Simulation summary

When a t-Hf$_{0.5}$Zr$_{0.5}$O$_2$ (101) slab in vacuum (P42/nmc, 6 cation layers) (hkl referred to a 3.6×3.6×5.2 Å cell, Hf/Zr alternating planes, clean surfaces, 2 Nd substituting Hf and 1 O vacancy per 45 Å², dopants in cation layer 2) is calculated with one-shot HSE06 on r2SCAN+rVV10 orbitals and geometries (remark: not checked against measurements; the doped film is only metastable), the Nd substitution energy, hexagonal Nd$_2$O$_3$ consumed and monoclinic HfO$_2$ produced is -0.747 eV per Nd.